| Formula | Symmetry | Method | Remark | Result |
|---|---|---|---|---|
| Nb2CuAl3 | P63/mmc | HSE06 | doubtful: it includes the strain energy of another functional's geometry | energy of formation -0.49 eV per atom |
| YbCuBi | Cmc21, No. 36 | r2SCAN+SOC | - | density of states within about 0.4 eV of the Fermi level 3.304 states/eV per atom |